Relaxed structures from a DFT study of a Ge vacancy near the interface of SiO2 on Ge(001)

They can include metastable forms and reference structures, such as a clean host or a free molecule. Learned potentials proposed many of the starting structures, and made any amorphous part.

A periodic cell (Ge95H4O71Si30, charge -4), relaxed in r2SCAN:
200
Lattice="11.3532 0 0 0 11.3532 0 -0.0758 -0.4005 28.642" pbc="T T T"
O 11.35 5.696 0.361
O 5.645 11.225 0.375
Ge 9.81 10.107 0.695
Ge 6.937 6.861 0.788
Ge 10.277 4.384 0.904
Ge 6.69 1.125 1.084
Ge 1.996 1.847 1.122
Ge 3.644 3.691 1.066
Ge 4.516 10.056 1.084
Ge 1.137 6.788 1.181
Ge 8.425 5.471 2.171
Ge 11.169 8.576 2.198
Ge 0.06 2.749 2.328
Ge 5.672 8.339 2.329
Ge 8.439 11.29 2.319
Ge 5.461 2.743 2.395
Ge 2.859 11.306 2.406
Ge 2.72 5.47 2.46
Ge 9.807 7.019 3.621
Ge 9.904 1.345 3.701
Ge 7.027 4.125 3.701
Ge 4.205 6.947 3.745
Ge 1.336 9.847 3.684
Ge 7.096 9.777 3.762
Ge 4.228 1.286 3.923
Ge 1.332 4.124 3.922
Ge 8.463 2.728 5.14
Ge 2.75 8.403 5.12
Ge 11.301 11.256 5.144
Ge 5.642 5.552 5.172
Ge 11.228 5.627 5.154
Ge 8.459 8.348 5.186
Ge 5.673 11.192 5.226
Ge 2.799 2.723 5.298
Ge 1.344 1.297 6.622
Ge 7.065 1.315 6.609
Ge 9.825 4.196 6.579
Ge 1.356 6.985 6.585
Ge 7.025 6.963 6.635
Ge 4.187 9.78 6.586
Ge 9.889 9.804 6.565
Ge 4.239 4.161 6.664
Ge 11.288 2.771 7.974
Ge 5.517 8.31 8.042
Ge 11.291 8.399 8.012
Ge 2.782 11.232 8.006
Ge 8.467 11.214 7.993
Ge 5.726 2.795 8.084
Ge 8.367 5.479 8.077
Ge 2.853 5.659 8.052
Ge 4.214 1.331 9.394
Ge 9.89 1.318 9.365
Ge 1.409 4.155 9.394
Ge 9.823 6.97 9.41
Ge 1.355 9.828 9.424
Ge 7.01 9.761 9.37
Ge 6.849 4.342 9.717
Ge 4.402 6.781 9.674
Ge 8.443 2.729 10.725
Ge 2.833 8.379 10.723
Ge 5.612 -0.144 10.789
Ge 11.29 -0.067 10.8
Ge 11.301 5.555 10.8
Ge 2.899 2.819 10.865
Ge 8.313 8.296 10.864
Ge 4.549 4.451 11.91
Ge 6.655 6.63 11.893
Ge 9.776 9.859 12.123
Ge 1.405 1.344 12.207
Ge 7.058 1.29 12.172
Ge 9.879 4.076 12.197
Ge 1.403 7.017 12.166
Ge 4.182 9.788 12.23
Ge 8.361 5.548 13.429
Ge 11.272 8.5 13.449
Ge 5.612 2.744 13.481
Ge 2.871 5.513 13.462
Ge 2.759 -0.136 13.643
Ge 5.613 8.293 13.563
Ge 8.391 -0.124 13.66
Ge 11.314 2.7 13.668
Ge 9.888 6.966 14.728
Ge 7.089 4.067 14.934
Ge 4.23 1.312 14.965
Ge 1.377 4.25 14.976
Ge 4.125 6.973 15.03
Ge 9.849 1.278 15.103
Ge 1.337 9.762 15.051
Ge 6.939 9.752 15.061
Ge 0.371 6.192 16.126
Ge 3.071 3.035 16.219
Ge 8.689 8.464 16.191
Ge 5.482 5.314 16.266
Ge 2.227 7.854 16.296
Ge 8.796 3.074 16.372
Ge 11 10.903 16.442
Ge 5.532 -0.115 16.471
H 9.895 4.118 16.577
O 9.914 9.562 16.837
O 4.238 4.201 16.904
O 6.648 0.936 17.394
O 10.88 6.087 17.738
O 8.253 7.67 17.727
O 2.451 2.353 17.779
O 6.429 5.695 17.77
H 2.454 8.2 17.773
O 4.584 10.471 17.829
O 8.406 2.7 18.102
O 5.686 8.113 18.136
O 11.275 -0.025 18.187
Si 6.926 7.092 18.402
Si 7.082 1.926 18.581
O 1.319 4.553 18.731
Si 5.151 9.416 18.906
O 5.917 2.972 18.975
Si 2.235 3.277 19.063
Si 0.168 5.607 19.118
O 8.931 10.542 19.34
Si 10.537 10.724 19.481
O 3.58 3.876 19.715
O 6.369 10.022 19.768
O 0.829 6.868 19.909
O 11.068 9.251 19.903
O 7.322 1.117 19.97
O 7.26 7.028 20.026
O 4.037 8.921 19.969
Si 5.112 3.72 20.119
O 10.427 4.903 20.078
Si 7.623 10.908 20.196
O 1.562 2.421 20.276
O 5.611 5.199 20.467
O 10.821 0.363 20.743
Si 0.501 8.185 20.775
Si 6.895 5.892 21.117
O 9.554 2.642 21.193
Si 9.597 4.257 21.285
O 8.095 4.822 21.259
Si 3.404 8.4 21.34
O 1.86 8.874 21.341
O 3.386 6.771 21.453
O 5.193 2.958 21.56
Si 1.618 2.898 21.819
O 1.673 4.545 21.814
O 7.862 10.645 21.776
Si 10.441 1.452 21.855
O 11.063 7.68 22.113
Si 2.681 5.68 22.43
O 0.378 2.16 22.529
O 6.502 6.401 22.625
O 4.197 9.055 22.599
O 2.904 2.411 22.655
O 10.326 4.612 22.698
Si 4.271 3.251 22.855
Si 8.182 0.076 23.145
O 9.666 0.7 23.067
O 3.88 4.812 23.107
O 7.169 1.314 23.382
O 4.871 0.123 23.55
O 1.79 6.564 23.461
Si 0.387 7.39 23.561
Si 4.364 9.986 23.912
O 5.059 2.698 24.134
O 8.347 5.364 24.11
Si 5.794 1.267 24.223
Si 9.928 5.136 24.168
Si 7.075 6.331 24.15
O 0.65 8.82 24.253
O 7.977 10.383 24.358
O 10.718 6.517 24.451
O 7.56 7.816 24.539
O 2.924 10.164 24.604
O 5.51 9.376 24.891
Si 7.115 9.25 25.126
Si 1.65 9.485 25.324
O 10.221 4.101 25.377
O 6.14 5.731 25.35
O 6.096 0.999 25.793
O 8.311 2.413 26.062
O 0.821 10.575 26.189
O 2.229 8.309 26.268
Si 9.213 3.667 26.582
H 9.689 8.031 26.637
O 7.517 9.31 26.693
Si 6.882 2.047 26.761
O 6.018 3.437 26.786
Si 6.54 4.979 26.765
O 8.171 4.898 26.881
Si 8.66 8.534 27.581
Si 0.793 10.854 27.803
O 9.964 3.249 27.93
Si 2.449 8.354 27.872
O 1.65 0.839 28.076
O 5.93 5.739 28.055
O 7.19 1.474 28.212
O 3.945 8.831 28.213
H 3.905 3.626 28.26
O 2.076 6.913 28.448
O 8.045 7.334 28.437
O 10.699 -0.353 28.491
O 1.443 9.503 28.468

A periodic cell (Ge95H4O71Si30, charge -4), relaxed in r2SCAN:
200
Lattice="11.3532 0 0 0 11.3532 0 -0.0758 -0.4005 28.642" pbc="T T T"
O 0.016 5.685 0.355
O 5.668 11.213 0.361
Ge 9.831 10.092 0.705
Ge 6.969 6.858 0.799
Ge 10.297 4.372 0.895
Ge 6.712 1.111 1.075
Ge 2.017 1.834 1.116
Ge 3.665 3.675 1.054
Ge 4.535 10.047 1.065
Ge 1.158 6.773 1.178
Ge 8.452 5.457 2.172
Ge 11.196 8.562 2.197
Ge 0.077 2.732 2.313
Ge 5.687 8.331 2.319
Ge 8.457 11.28 2.315
Ge 5.482 2.727 2.381
Ge 2.74 5.449 2.448
Ge 2.879 11.291 2.393
Ge 9.837 7.006 3.618
Ge 9.926 1.331 3.691
Ge 7.048 4.104 3.686
Ge 4.223 6.929 3.726
Ge 1.36 9.836 3.68
Ge 7.115 9.767 3.747
Ge 4.25 1.267 3.908
Ge 1.35 4.103 3.908
Ge 8.488 2.715 5.127
Ge 5.658 5.529 5.145
Ge 11.246 5.606 5.147
Ge 2.78 8.39 5.104
Ge 11.327 11.25 5.136
Ge 8.493 8.35 5.166
Ge 5.693 11.168 5.213
Ge 2.806 2.691 5.277
Ge 1.369 1.272 6.626
Ge 7.095 1.288 6.585
Ge 4.248 4.135 6.629
Ge 9.867 4.158 6.574
Ge 7.056 6.947 6.581
Ge 1.367 6.987 6.564
Ge 4.205 9.767 6.578
Ge 9.917 9.801 6.56
Ge 5.67 2.691 8.032
Ge -0.01 2.765 7.99
Ge 8.436 5.52 8.02
Ge 2.789 5.576 8.001
Ge 5.606 8.326 7.994
Ge 11.321 8.402 8.009
Ge 2.826 11.227 8.008
Ge 8.498 11.214 7.991
Ge 9.921 1.322 9.362
Ge 9.87 6.961 9.406
Ge 1.39 9.832 9.418
Ge 7.033 9.778 9.373
Ge 4.151 1.359 9.463
Ge 1.459 4.101 9.473
Ge 6.979 4.195 9.491
Ge 4.259 6.895 9.479
Ge 5.598 -0.139 10.76
Ge 0.003 -0.034 10.797
Ge 8.475 2.717 10.754
Ge -0.013 5.555 10.8
Ge 2.804 8.372 10.789
Ge 8.421 8.363 10.818
Ge 3.125 3.056 11.06
Ge 5.282 5.226 11.062
Ge 7.056 1.27 12.131
Ge 6.902 6.888 12.125
Ge 9.897 9.856 12.113
Ge 1.474 1.421 12.152
Ge 9.924 4.079 12.201
Ge 1.493 6.893 12.236
Ge 4.206 9.792 12.239
Ge 3.04 5.266 13.308
Ge 0 8.471 13.432
Ge 8.444 5.536 13.5
Ge 2.737 -0.122 13.618
Ge 8.426 -0.147 13.616
Ge -0.01 2.683 13.689
Ge 5.594 8.348 13.677
Ge 6.377 1.949 14.348
Ge 9.903 7.041 14.749
Ge 1.368 4.343 14.934
Ge 4.12 1.355 14.98
Ge 7.152 4.14 15.042
Ge 4.062 6.888 14.967
Ge 9.801 1.31 15.105
Ge 1.337 9.782 15.062
Ge 6.907 9.88 15.11
Ge 0.358 6.241 16.142
Ge 3 3.097 16.222
Ge 8.64 8.518 16.19
Ge 5.454 5.339 16.297
Ge 2.234 7.872 16.277
Ge 10.964 10.931 16.439
Ge 5.36 -0.087 16.55
Ge 8.887 3.137 16.475
H 10.099 4.003 16.837
O 9.902 9.571 16.843
O 4.27 4.155 16.912
O 6.492 0.896 17.537
O 8.241 7.636 17.694
O 2.424 2.386 17.791
O 6.361 5.718 17.828
O 10.885 6.128 17.765
H 2.515 8.17 17.754
O 4.471 10.455 17.933
O 8.392 2.615 18.131
O 5.71 8.172 18.135
O 11.219 -0.003 18.191
Si 6.912 7.115 18.412
Si 7.046 1.906 18.643
O 1.322 4.583 18.767
Si 5.115 9.412 18.963
O 5.955 3.02 19.058
Si 2.226 3.294 19.086
Si 0.166 5.634 19.14
O 8.888 10.504 19.366
Si 10.493 10.733 19.485
O 3.576 3.875 19.747
O 6.309 10.037 19.848
O 0.823 6.889 19.943
O 11.075 9.283 19.921
O 7.321 1.111 20.038
O 7.248 7.059 20.037
O 4.039 8.825 20.016
O 10.413 4.925 20.088
Si 5.105 3.755 20.172
Si 7.594 10.894 20.24
O 1.547 2.427 20.289
O 5.579 5.243 20.519
O 10.758 0.386 20.742
Si 0.49 8.209 20.8
Si 6.879 5.932 21.138
O 9.528 2.676 21.221
Si 9.58 4.289 21.297
O 8.081 4.864 21.277
Si 3.387 8.368 21.394
O 1.852 8.876 21.389
O 3.348 6.745 21.526
O 5.18 3.001 21.619
Si 1.598 2.886 21.836
O 1.647 4.531 21.85
O 7.857 10.618 21.817
Si 10.403 1.47 21.865
O 11.032 7.705 22.129
O 0.354 2.153 22.54
Si 2.633 5.662 22.495
O 4.188 9.029 22.646
O 2.885 2.395 22.672
O 10.315 4.649 22.709
O 6.495 6.441 22.652
Si 4.238 3.25 22.904
O 9.64 0.719 23.087
Si 8.167 0.077 23.171
O 3.824 4.799 23.194
O 7.144 1.31 23.4
O 1.725 6.545 23.509
O 4.86 0.107 23.578
Si 0.342 7.404 23.58
Si 4.358 9.971 23.946
O 8.315 5.348 24.13
Si 5.775 1.258 24.247
O 5.022 2.679 24.179
Si 9.902 5.154 24.179
Si 7.063 6.342 24.174
O 0.628 8.832 24.265
O 7.971 10.393 24.398
O 10.652 6.556 24.472
O 7.566 7.817 24.583
O 2.918 10.159 24.639
O 5.507 9.37 24.93
Si 7.113 9.254 25.159
Si 1.635 9.478 25.336
O 10.22 4.116 25.38
O 6.13 5.741 25.38
O 6.095 0.992 25.816
O 8.314 2.417 26.06
O 0.806 10.563 26.208
O 2.208 8.293 26.273
Si 9.216 3.669 26.581
H 9.701 8.039 26.632
O 7.52 9.313 26.727
Si 6.89 2.046 26.767
O 6.025 3.436 26.805
Si 6.544 4.979 26.782
O 8.175 4.896 26.897
Si 8.678 8.53 27.586
Si 0.804 10.842 27.817
O 9.974 3.241 27.925
Si 2.458 8.344 27.871
O 1.669 0.825 28.074
O 5.947 5.731 28.085
O 7.218 1.473 28.217
H 3.918 3.61 28.246
O 3.956 8.829 28.194
O 8.079 7.323 28.446
O 10.721 -0.354 28.528
O 2.107 6.902 28.458
O 1.457 9.49 28.481

A periodic cell (Ge95H4O71Si30, charge -2), relaxed in r2SCAN:
200
Lattice="11.3532 0 0 0 11.3532 0 -0.0758 -0.4005 28.642" pbc="T T T"
O 11.341 5.702 0.38
O 5.649 11.221 0.384
Ge 9.821 10.114 0.68
Ge 6.943 6.863 0.811
Ge 10.275 4.383 0.906
Ge 6.694 1.122 1.082
Ge 1.998 1.846 1.12
Ge 3.642 3.694 1.067
Ge 4.513 10.053 1.075
Ge 1.137 6.792 1.182
Ge 8.427 5.465 2.183
Ge 11.171 8.582 2.191
Ge 0.055 2.744 2.322
Ge 5.66 8.337 2.332
Ge 8.441 11.286 2.312
Ge 5.457 2.737 2.391
Ge 2.856 11.301 2.397
Ge 2.71 5.466 2.463
Ge 9.811 7.025 3.614
Ge 9.9 1.341 3.697
Ge 7.019 4.12 3.694
Ge 4.194 6.946 3.74
Ge 1.331 9.85 3.678
Ge 7.093 9.78 3.749
Ge 4.219 1.281 3.913
Ge 1.318 4.119 3.917
Ge 8.456 2.729 5.132
Ge 2.749 8.408 5.112
Ge 11.302 11.261 5.141
Ge 5.63 5.545 5.157
Ge 11.211 5.623 5.152
Ge 8.47 8.364 5.171
Ge 5.665 11.184 5.215
Ge 2.775 2.705 5.284
Ge 1.332 1.289 6.633
Ge 7.072 1.295 6.589
Ge 4.219 4.148 6.63
Ge 9.824 4.18 6.58
Ge 1.339 6.997 6.564
Ge 7.028 6.969 6.586
Ge 4.17 9.795 6.582
Ge 9.893 9.813 6.562
Ge 2.788 -0.102 8.029
Ge 5.642 2.703 8.033
Ge 11.291 2.776 7.991
Ge 8.396 5.543 8.042
Ge 2.761 5.584 8.008
Ge 5.577 8.358 7.992
Ge 11.297 8.411 8.014
Ge 8.475 11.224 8.001
Ge 9.886 1.328 9.38
Ge 9.849 6.983 9.417
Ge 1.35 9.842 9.429
Ge 7.01 9.797 9.38
Ge 4.146 1.37 9.477
Ge 1.429 4.087 9.453
Ge 6.945 4.189 9.503
Ge 4.25 6.908 9.457
Ge 5.594 -0.125 10.804
Ge 11.32 -0.029 10.84
Ge 8.444 2.717 10.795
Ge 11.309 5.538 10.793
Ge 2.807 8.393 10.779
Ge 8.387 8.375 10.846
Ge 3.101 3.058 11.079
Ge 5.244 5.239 11.082
Ge 6.897 6.867 12.129
Ge 6.998 1.32 12.2
Ge 1.477 1.402 12.174
Ge 9.897 4.091 12.219
Ge 1.447 6.929 12.171
Ge 9.815 9.902 12.153
Ge 4.187 9.802 12.253
Ge 2.965 5.373 13.432
Ge 5.501 2.8 13.507
Ge 8.402 5.506 13.543
Ge 11.31 8.483 13.502
Ge 2.754 -0.116 13.665
Ge 8.391 -0.096 13.733
Ge -0.022 2.677 13.671
Ge 5.595 8.344 13.651
Ge 9.925 6.964 14.771
Ge 4.255 1.288 15.005
Ge 7.076 3.992 14.971
Ge 1.4 4.217 14.977
Ge 4.157 6.892 15.016
Ge 9.88 1.285 15.146
Ge 1.377 9.753 15.086
Ge 6.964 9.764 15.121
Ge 0.407 6.166 16.149
Ge 8.714 8.448 16.244
Ge 3.071 2.995 16.272
Ge 5.512 5.28 16.311
Ge 2.277 7.822 16.288
Ge 8.822 3.064 16.439
Ge 5.54 -0.123 16.537
Ge 11.026 10.897 16.495
H 9.891 4.14 16.633
O 4.231 4.195 16.908
O 9.919 9.571 16.857
O 6.671 0.93 17.419
O 10.913 6.072 17.743
O 2.459 2.326 17.825
O 6.453 5.678 17.796
O 8.289 7.632 17.756
H 2.575 8.103 17.765
O 4.599 10.448 17.868
O 8.401 2.703 18.146
O 5.73 8.108 18.138
O 11.288 -0.019 18.22
Si 6.95 7.074 18.439
Si 7.078 1.917 18.628
O 1.3 4.512 18.744
Si 5.179 9.389 18.943
O 5.901 2.951 18.999
Si 2.238 3.259 19.11
Si 0.177 5.591 19.145
O 8.952 10.546 19.369
Si 10.557 10.719 19.525
O 3.583 3.897 19.715
O 6.396 10.004 19.791
O 0.849 6.858 19.909
O 11.094 9.239 19.898
O 7.324 1.102 20.005
O 4.065 8.87 19.983
Si 5.105 3.718 20.147
O 10.415 4.911 20.091
O 7.279 7.012 20.054
Si 7.643 10.895 20.236
O 1.593 2.402 20.329
O 5.621 5.194 20.474
O 10.85 0.349 20.785
Si 0.522 8.175 20.784
Si 6.902 5.872 21.145
O 9.581 2.629 21.203
Si 9.602 4.245 21.305
O 8.094 4.793 21.278
O 1.88 8.867 21.343
Si 3.421 8.384 21.367
O 3.395 6.759 21.49
O 5.175 2.959 21.585
O 1.686 4.537 21.845
O 7.882 10.627 21.81
Si 10.457 1.445 21.892
Si 1.632 2.889 21.873
O 11.077 7.671 22.114
Si 2.686 5.675 22.472
O 0.386 2.156 22.573
O 6.502 6.382 22.647
O 4.213 9.064 22.609
O 2.911 2.409 22.721
O 10.329 4.607 22.716
Si 4.278 3.253 22.9
O 9.676 0.694 23.099
Si 8.196 0.065 23.181
O 3.886 4.813 23.153
O 7.179 1.299 23.408
O 1.787 6.563 23.49
O 4.871 0.128 23.581
Si 0.384 7.39 23.573
Si 4.368 9.987 23.93
O 8.344 5.345 24.136
Si 5.805 1.264 24.249
O 5.091 2.705 24.164
Si 9.929 5.136 24.183
Si 7.076 6.318 24.171
O 0.639 8.824 24.26
O 7.989 10.373 24.395
O 10.704 6.526 24.459
O 7.561 7.804 24.553
O 2.923 10.154 24.617
O 5.512 9.372 24.911
Si 7.114 9.236 25.142
Si 1.644 9.483 25.327
O 10.232 4.112 25.402
O 6.143 5.727 25.38
O 6.104 0.999 25.823
O 8.313 2.427 26.078
O 0.818 10.572 26.203
O 2.212 8.304 26.277
Si 9.217 3.677 26.595
H 9.682 7.976 26.651
O 7.51 9.276 26.716
Si 6.89 2.051 26.78
O 6.025 3.441 26.838
Si 6.548 4.981 26.79
O 8.18 4.908 26.918
Si 8.666 8.513 27.586
Si 0.803 10.855 27.809
O 9.964 3.244 27.948
Si 2.446 8.353 27.873
O 1.663 0.84 28.083
O 5.945 5.754 28.083
O 7.214 1.472 28.232
O 3.946 8.826 28.214
H 3.908 3.642 28.268
O 10.722 -0.335 28.528
O 2.084 6.913 28.466
O 8.076 7.362 28.528
O 1.45 9.505 28.485

A periodic cell (Ge95H4O71Si30, charge -1, net moment 1 μB), relaxed in r2SCAN:
200
Lattice="11.3532 0 0 0 11.3532 0 -0.0758 -0.4005 28.642" pbc="T T T"
O 11.337 5.706 0.393
O 5.644 11.222 0.394
Ge 9.822 10.121 0.67
Ge 6.932 6.862 0.819
Ge 10.268 4.385 0.903
Ge 6.687 1.127 1.084
Ge 1.993 1.847 1.128
Ge 3.634 3.699 1.084
Ge 4.506 10.054 1.076
Ge 1.132 6.796 1.193
Ge 8.42 5.463 2.187
Ge 11.163 8.587 2.193
Ge 0.044 2.746 2.325
Ge 5.647 8.337 2.34
Ge 8.435 11.285 2.309
Ge 5.449 2.736 2.403
Ge 2.85 11.3 2.405
Ge 2.696 5.469 2.481
Ge 9.805 7.027 3.616
Ge 9.887 1.342 3.7
Ge 7.013 4.121 3.701
Ge 1.324 9.848 3.684
Ge 4.182 6.952 3.752
Ge 7.083 9.784 3.751
Ge 4.21 1.279 3.922
Ge 1.3 4.118 3.926
Ge 8.445 2.731 5.144
Ge 2.74 8.413 5.128
Ge 11.294 11.264 5.142
Ge 5.621 5.546 5.161
Ge 11.197 5.625 5.165
Ge 8.461 8.366 5.171
Ge 5.656 11.187 5.226
Ge 2.765 2.708 5.287
Ge 1.323 1.295 6.633
Ge 7.056 1.303 6.604
Ge 4.209 4.151 6.634
Ge 9.806 4.182 6.599
Ge 1.335 6.991 6.576
Ge 7.017 6.971 6.586
Ge 4.161 9.805 6.602
Ge 9.884 9.816 6.559
Ge 2.774 -0.083 8.046
Ge 11.286 2.774 7.997
Ge 2.76 5.576 8.027
Ge 5.574 8.357 7.999
Ge 11.29 8.412 8.008
Ge 8.467 11.227 7.998
Ge 5.62 2.716 8.054
Ge 8.369 5.55 8.061
Ge 9.877 1.33 9.375
Ge 9.843 6.985 9.409
Ge 1.34 9.844 9.422
Ge 7.004 9.8 9.375
Ge 4.145 1.383 9.512
Ge 1.413 4.093 9.472
Ge 6.923 4.18 9.541
Ge 4.234 6.919 9.473
Ge 5.592 -0.136 10.808
Ge 11.293 -0.049 10.828
Ge 8.451 2.716 10.801
Ge 11.29 5.547 10.794
Ge 2.796 8.413 10.778
Ge 8.407 8.397 10.831
Ge 2.983 2.981 11.137
Ge 5.306 5.355 11.146
Ge 1.417 6.96 12.147
Ge 1.418 1.339 12.203
Ge 7.045 1.269 12.18
Ge 9.899 4.088 12.222
Ge 6.955 6.925 12.16
Ge 9.821 9.889 12.165
Ge 4.188 9.8 12.257
Ge 2.964 5.38 13.322
Ge 5.606 2.703 13.535
Ge 8.421 5.51 13.547
Ge -0.033 8.486 13.515
Ge 2.754 -0.136 13.674
Ge 8.405 -0.115 13.748
Ge 11.313 2.66 13.678
Ge 5.613 8.366 13.659
Ge 9.938 6.961 14.774
Ge 1.43 4.198 14.92
Ge 4.179 6.859 14.949
Ge 4.249 1.278 15.006
Ge 7.093 4.005 14.976
Ge 1.393 9.742 15.108
Ge 6.979 9.76 15.147
Ge 9.886 1.267 15.161
Ge 0.429 6.142 16.119
Ge 2.307 7.78 16.249
Ge 3.077 2.999 16.261
Ge 5.51 5.278 16.301
Ge 8.732 8.434 16.259
Ge 8.837 3.055 16.441
Ge 5.556 -0.116 16.547
Ge 11.041 10.887 16.517
H 9.9 4.141 16.613
O 4.227 4.202 16.9
O 9.948 9.548 16.86
O 6.684 0.954 17.402
O 10.934 6.039 17.705
H 2.667 8.024 17.716
O 2.448 2.329 17.799
O 6.435 5.7 17.778
O 8.308 7.607 17.758
O 4.603 10.472 17.87
O 8.417 2.71 18.143
O 5.757 8.15 18.101
O 11.286 -0.016 18.231
Si 6.946 7.09 18.432
Si 7.09 1.927 18.629
O 1.343 4.536 18.72
Si 5.184 9.402 18.942
O 5.918 2.967 18.987
Si 2.239 3.256 19.097
Si 0.195 5.588 19.125
O 8.944 10.552 19.363
Si 10.548 10.724 19.539
O 3.594 3.849 19.72
O 6.39 10.02 19.801
O 0.841 6.875 19.873
O 11.079 9.244 19.907
O 7.326 1.11 20.001
O 7.252 7.034 20.045
O 4.073 8.85 19.964
O 10.439 4.894 20.067
Si 5.12 3.712 20.15
Si 7.643 10.904 20.244
O 1.557 2.413 20.302
O 5.62 5.198 20.456
O 10.835 0.357 20.792
Si 0.523 8.176 20.776
Si 6.897 5.882 21.134
O 9.572 2.638 21.203
O 8.108 4.823 21.242
Si 9.609 4.255 21.289
O 1.885 8.872 21.319
Si 3.422 8.381 21.356
O 3.389 6.756 21.482
O 5.213 2.966 21.591
O 1.686 4.541 21.827
O 7.887 10.642 21.815
Si 10.45 1.459 21.898
Si 1.627 2.894 21.85
O 11.092 7.659 22.106
Si 2.685 5.672 22.468
O 0.387 2.167 22.566
O 6.498 6.379 22.638
O 4.214 9.064 22.595
O 2.922 2.402 22.666
O 10.332 4.62 22.7
Si 4.282 3.247 22.887
O 9.672 0.713 23.11
O 3.885 4.805 23.142
Si 8.195 0.075 23.193
O 7.171 1.303 23.422
O 1.79 6.555 23.493
O 4.871 0.118 23.587
Si 0.387 7.383 23.572
Si 4.371 9.974 23.926
O 8.339 5.334 24.122
O 5.067 2.695 24.166
Si 9.926 5.135 24.172
Si 7.079 6.316 24.16
Si 5.794 1.26 24.258
O 0.64 8.818 24.26
O 7.991 10.376 24.401
O 10.699 6.525 24.454
O 7.577 7.8 24.534
O 2.93 10.133 24.622
O 5.518 9.354 24.9
Si 7.12 9.225 25.132
Si 1.645 9.473 25.329
O 10.226 4.111 25.392
O 6.144 5.737 25.375
O 6.092 1.005 25.835
O 8.304 2.433 26.085
O 0.825 10.568 26.209
O 2.202 8.294 26.287
Si 9.213 3.684 26.589
H 9.675 7.93 26.669
O 7.511 9.251 26.711
Si 6.879 2.062 26.784
O 6.019 3.454 26.843
Si 6.547 4.992 26.785
O 8.18 4.92 26.917
Si 8.663 8.499 27.589
Si 0.81 10.854 27.812
O 9.962 3.254 27.945
Si 2.443 8.351 27.88
O 1.672 0.839 28.093
O 5.947 5.773 28.078
O 7.202 1.488 28.242
O 3.944 8.829 28.218
H 3.91 3.656 28.289
O 10.731 -0.325 28.538
O 2.091 6.914 28.488
O 1.449 9.503 28.496
O 8.075 7.39 28.585
